Simulation summary

r2SCAN+rVV10 run on CaSn₂SrTe₄ [P2/m, No. 10] finished: Pugh's ductility index (B/G) = 1.68, longitudinal wave speed c_L = 3.73 km/s, sound velocity v_T (shear mode) = 2.15 km/s, average sound velocity = 2.39 km/s, Debye temperature T_D = 220 K, κ_L,min = 0.43 W/mK